Calculated properties

crystal	space group	theory	result
U3Co13B2	P6/mmm	r2SCAN meta-GGA	net spin moment 0.41 μ_B/atom
half-Heusler AsLiMg	-	r²SCAN+rVV10	−ΔE_rxn for O2 uptake 9.07 eV per molecule; O2 mass uptake (step 1) 15.1 %